Simulation summary

Crystal; Symmetry; System; Functional; Remark; Result
low-density amorphous InGaZnO4 (5.53 g/cm³); -; "O atom (neighbours Zn at 2.02 Å (which has 4 O), In at 2.15 Å (6 O), In at 2.24 Å (6 O), In at 2.31 Å (5 O); 3.21 Å from the defect) at an O vacancy (charge +1; the missing O was bonded to 2 In and 1 Zn; nearest metals In at 2.1 Å, In at 2.1 Å, Zn at 2.7 Å, Zn at 3.6 Å and Zn at 3.7 Å)"; HSE06 on r2SCAN geometries; "not checked against measurements; a learned potential made the glass; it may ionize in a larger cell; this form is never the stable one in HSE06"; "isotropic ¹⁷O hyperfine coupling -44.9 MHz; principal ¹⁷O hyperfine value (smallest in size) -38.1 MHz; principal ¹⁷O hyperfine value (middle in size) -38.4 MHz; principal ¹⁷O hyperfine value (largest in size) -58.3 MHz"
monoclinic ZrO2; P21/c; K on Zr's site; r2SCAN with HSE06 band edges + a polaron self-interaction correction; "a charge may not be stable; the host's gap may be too narrow; the carriers probably lie mostly on the host's atoms"; "transition level above valence band (-2/-3) 1.71 eV; transition level below conduction band (-2/-3) 3.49 eV"
alpha-phase Al2O3 with a clean exposed (0001) plane; -; ordered monolayer of the phosphonic acid C11H25O3P (R-PO(OH)2 → RPO3H* + H*, R = undecyl, H* on a surface anion), molecules packed at 2.56 per nm², 1 to a cell; r2SCAN+rVV10 on rev-vdW-DF2 geometries; "not checked against measurements; protons moved, so the layer isn't quite the equation's product; includes a rearrangement of the surface"; reaction energy per molecule (from the uncoated surface and the gas, negative if favourable) -5.30 eV
Ru(0001), with a quarter layer of O in hcp hollows (2×2); -; "C atom (in C8H13Pt; bonded to 3 C and Pt) of the adsorbed product of the step Pt(MeCp)Me3 → Pt(MeCp)Me2* + Me*, coverage 0.99 per nm²"; RPBE ΔSCF on r2SCAN+rVV10 geometries; "its lab check passed, but had no case like this; the product may have lower forms"; core-level C 1s binding energy (from the Fermi level, calibrated to one measured line) 284.80 eV